First-principles data

isolated neutral Al–P atom pair, state: lowest found, energy reference: free atoms by scalar-relativistic ωB97M-V (remark: not checked against measurements) → pair interaction energy at an interatomic distance of 0.4 Å 952.5 eV, pair interaction energy at an interatomic distance of 0.45 Å 736.2 eV, pair interaction energy at an interatomic distance of 0.5 Å 549.4 eV, pair interaction energy at an interatomic distance of 0.6 Å 308.7 eV, pair interaction energy at an interatomic distance of 0.7 Å 183.5 eV, pair interaction energy at an interatomic distance of 0.8 Å 115.3 eV